Task: estimate the PBE0-D3(BJ)//ωB97X-D3(BJ) result for the gas-phase ligand exchange RhCp(CO)2 + AlH3 → RhH(CO)2 + AlH2Cp (remark: not checked against measurements).
Answer: ΔHr(T = 298 K) 86.6 kJ mol⁻¹

Task: estimate the r2SCAN-D4//PBE0-D3(BJ) result for the gas-phase reaction WO2Br → WO2 + Br (remark: not checked against measurements).
Answer: ΔHr(T = 298 K) 418.1 kJ mol⁻¹

Task: estimate the CCSD(T)//ωB97X-D3(BJ) result for the gas-phase addition CrO2Cl2 + H2 → Cr(OH)2Cl2 (remark: not checked against measurements).
Answer: ΔHr(T = 298 K) -180.8 kJ mol⁻¹

Task: estimate the PBE0-D3(BJ)//ωB97X-D3(BJ) result for the gas-phase protolysis MoH2Cp2 + CH3OH → MoH(CH3O)Cp2 + H2 (remark: the same calculation in ωB97M-V missed its lab check on transition metals' reaction enthalpies).
Answer: ΔHr(T = 298 K) 33.9 kJ mol⁻¹

Q: What does CCSD(T)//PBE0-D3(BJ) give for the gas-phase reaction BH2(NEt2) → BH + HNEt2 (remark: not checked against measurements)?
A: The 298 K reaction enthalpy is 487.4 kJ mol⁻¹.

Task: estimate the PW6B95-D3(BJ)//ωB97X-D3(BJ) result for the gas-phase insertion MoO2F2 + SiF2 → MoO2(SiF3)F (remark: the same calculation in ωB97M-V missed its lab check on transition metals' reaction enthalpies; a species has a lower, rearranged form).
Answer: ΔHr(T = 298 K) -153.8 kJ mol⁻¹

Q: What does PBE0-D3(BJ) give for the gas-phase reaction PH2(NHtBu) → PH + tBuNH2 (remark: not checked against measurements)?
A: The 298 K reaction enthalpy is 202.6 kJ mol⁻¹ and the molar reaction entropy Δ_rS_m at 298 K and 1 bar is 150 J/(mol K).

Q: What does r2SCAN-D4//PBE0-D3(BJ) give for the gas-phase reaction W(NEt2)6 → WH(NEt2)5 + EtN=CHMe (remark: not checked against measurements)?
A: The 298 K reaction enthalpy is 95.7 kJ mol⁻¹.

Task: estimate the RPBE//PBE0-D3(BJ) result for the gas-phase reaction Zn(C2H5)Br → Zn(C2H5) + Br (remark: not checked against measurements).
Answer: ΔHr(T = 298 K) 359.2 kJ mol⁻¹

Q: What does ωB97M-V//PBE0-D3(BJ) give for the gas-phase reaction Ir(thd)(C2H4)2 + NH3 → Ir(NH2)(C2H4)2 + Hthd (thd: 2,2,6,6-tetramethyl-3,5-heptanedionato) (remark: not checked against measurements)?
A: The 298 K reaction enthalpy is 172.1 kJ mol⁻¹, the Gibbs free energy of reaction at 298 K and 1 bar is 153 kJ mol⁻¹, the Gibbs free energy of reaction at 500 K and 1 bar is 140 kJ mol⁻¹ and the Gibbs free energy of reaction at 700 K and 1 bar is 125 kJ mol⁻¹.

Q: What does r2SCAN-D4//ωB97X-D3(BJ) give for the gas-phase ligand exchange MoO2(acac)2 + AlH3 → MoH(O)2(acac) + AlH2(acac) (acac: acetylacetonate) (remark: not checked against measurements)?
A: The ΔHr(T = 298 K) is -135.6 kJ mol⁻¹.

Q: What does ωB97M(2)//PBE0-D3(BJ) give for the gas-phase reaction W(OtBu)6 + NH3 → W(NH2)(OtBu)5 + tBuOH (remark: not checked against measurements)?
A: The 298 K reaction enthalpy is 46.2 kJ mol⁻¹.

Q: What does PBE0-D3(BJ) give for the gas-phase reaction AlH2(N(CH3)2) → AlH2(CH3NCH2) + H (remark: not checked against measurements)?
A: The ΔHr(T = 298 K) is 363.1 kJ mol⁻¹ and the ΔrS at 298 K, 1 bar is 130 J/(mol K).

Task: estimate the PW6B95-D3(BJ)//ωB97X-D3(BJ) result for the gas-phase oxidative addition NbCp(CO)3 + H2 → NbH2Cp(CO)3 (remark: the same calculation in ωB97M-V missed its lab check on transition metals' reaction enthalpies).
Answer: ΔHr(T = 298 K) -72.9 kJ mol⁻¹

Task: estimate the PW6B95-D3(BJ)//ωB97X-D3(BJ) result for the insertion reaction Ti(CH3)Cl3 + SiH2 → Ti(SiH2Cl)(CH3)Cl2 in the gas phase (remark: the same calculation in ωB97M-V missed its lab check on transition metals' reaction enthalpies).
Answer: ΔHr(T = 298 K) -136.0 kJ mol⁻¹

Task: estimate the rev-vdW-DF2//PBE0-D3(BJ) result for the gas-phase reaction Al(dmap)(CH3)2 → Al(CH3N(CH3)CH2CH(CH2)O)(CH3) + CH4 (dmap: 1-dimethylamino-2-propoxide) (remark: not checked against measurements).
Answer: ΔHr(T = 298 K) 105.6 kJ mol⁻¹

Task: estimate the optB88-vdW//PBE0-D3(BJ) result for the gas-phase reaction Sc(Me-amd)Cp2 → Sc(CH3)Cp2 + CH3NCNCH3 (Me-amd: N,N'-dimethylacetamidinate) (remark: not checked against measurements).
Answer: ΔHr(T = 298 K) 285.0 kJ mol⁻¹

Q: What does CCSD(T)//ωB97X-D3(BJ) give for the gas-phase reaction HF + Si(OCH3)(OSiH3)3 → CH3OH + SiF(OSiH3)3 (second reactant: a molecular model of a methoxy group; surface modeled: silica) (remark: not checked against measurements)?
A: The ΔHr(T = 298 K) is -32.5 kJ mol⁻¹.

Task: estimate the ωB97M(2)//PBE0-D3(BJ) result for the gas-phase reaction RuI3 + SiH4 → RuHI2 + SiH3I (remark: not checked against measurements).
Answer: 298 K reaction enthalpy 11.6 kJ mol⁻¹

Q: What does CCSD(T)//PBE0-D3(BJ) give for the gas-phase reaction S(OEt)2 → S(OH)(OEt) + C2H4 (remark: not checked against measurements)?
A: The 298 K reaction enthalpy is 68.1 kJ mol⁻¹.

Q: What does PBE0-D3(BJ)//ωB97X-D3(BJ) give for the bimolecular gas-phase abstraction step Br + SiH3CH3 → SiH2CH3 + HBr?
A: The ΔHr(T = 298 K) is 11.4 kJ mol⁻¹.

Task: estimate the ωB97M-V//PBE0-D3(BJ) result for the gas-phase reaction AsCl3 + H2O → AsCl2(OH) + HCl (remark: not checked against measurements).
Answer: 298 K reaction enthalpy 12.6 kJ mol⁻¹, Gibbs free energy of reaction at 298 K and 1 bar 12 kJ mol⁻¹, Gibbs free energy of reaction at 500 K and 1 bar 11 kJ mol⁻¹ and Gibbs free energy of reaction at 700 K and 1 bar 10 kJ mol⁻¹

Q: What does ωB97M-V//ωB97X-D3(BJ) give for the gas-phase insertion WO2Cl2 + SiF2 → WO2(SiClF2)Cl (remark: this method missed its lab check on transition metals' reaction enthalpies; a species has a lower, rearranged form)?
A: The ΔHr(T = 298 K) is -92.6 kJ mol⁻¹, the Gibbs free energy of reaction at 100 °C and 1 bar is -34.2 kJ mol⁻¹, the Gibbs free energy of reaction at 200 °C and 1 bar is -17.6 kJ mol⁻¹, the Gibbs free energy of reaction at 300 °C and 1 bar is -1.1 kJ mol⁻¹ and the Gibbs free energy of reaction at 400 °C and 1 bar is 15.5 kJ mol⁻¹.

Q: What does CCSD(T)//PBE0-D3(BJ) give for the gas-phase reaction Al(C2H5)2(acac) → Al(C2H5)(acac) + C2H5 (acac: acetylacetonate) (remark: not checked against measurements)?
A: The ΔHr(T = 298 K) is 303.5 kJ mol⁻¹.